* GaN, Br incorporated on the N sublattice (Br_{N}): HSE06 + a hydrogenic model with r2SCAN's band mass (remark: the host's gap may be too narrow) E(2+/1+) - E_VBM 3.10 eV, E_CBM - E(2+/1+) 0.11 eV, E(1+/0) - E_VBM 3.19 eV, E_CBM - E(1+/0) 0.03 eV